Calculated properties

- La3BiSe2 (space group P-3m1), +1.5% biaxial strain in the (0001) plane: PET-OMAD-S (machine-learned potential) atomic volume 30.2 Å3/atom
- triclinic C18H4F4N4Te4 (space group P-1): r2SCAN+D4 formation energy from the elements -0.02 eV atom⁻¹
- hexagonal Cu1 Ge2 La2 Pd1 (space group P-6m2): r2SCAN (remark: doubtful: the average over energy may be far from the value at the Fermi level itself, and can even change the other way) near-Fermi-level density of states (DOS, window half-width ≈ 0.2 eV) 0.501 states/eV per atom
- Rb2MnFeC6N6 (space group Fm-3m), +1% uniaxial strain along [111]: PBEsol a-axis lattice constant 9.894 Å, ρ 3.003 g/cm³, average nearest-neighbor distance 1.560 Å, shortest bond length from Mn to its first coordination sphere 1.907 Å, maximum distance from Mn to its first-shell neighbors 1.907 Å, average lateral strain -0.480 %